CaMgVF$_6$ (P-31c, no. 163)
functional: r2SCAN+U
site moments (V): 2.28 μB

ScHfCoSi$_2$ (C2/m, no. 12)
functional: r²SCAN
site moments (Co): 0.64 μB

CoPd$_3$ (P4/mmm, no. 123)
functional: r²SCAN
site moments (Co): 2.28 μB
lab value: CoPd3 (phase not stated): ordered moment = 1.92 μB (for Co, neutron diffraction)

MgNb3Fe8 (R3m)
functional: r²SCAN
site moments (Mg): -0.13 μB

calcium cerium plutonium nitride (Ca₂Ce₃PuN₆) (C2/m)
functional: r²SCAN
site moments (Pu): 4.14 μB

CsPuSe$_2$ (R-3m, no. 166)
functional: r2SCAN+rVV10
site moments (Pu): 4.84 μB
site moments (Se): -0.07 μB

Na3HgF7 (Cm)
functional: r²SCAN
site moments (Hg): 0.52 μB

Sc6CoAl2 (P-62m)
functional: r²SCAN
site moments (Co): 1.02 μB
site moments (Al): -0.08 μB